clean (0001)-oriented α-Al$_2$O$_3$ surface, F atom (bonded to S, and to Al of the surface) of intact adsorbed SF4, coverage 0.73 per nm² | r2SCAN+rVV10 (remark: partly dissociated, with a bond stretched by over 18%; at best metastable, as a reacted form is lower) | bonded F–S distance 1.80 Å | d(F–Al_surf) 1.89 Å | vertical distance above the highest heavy atom of the adsorbate-free surface 2.0 Å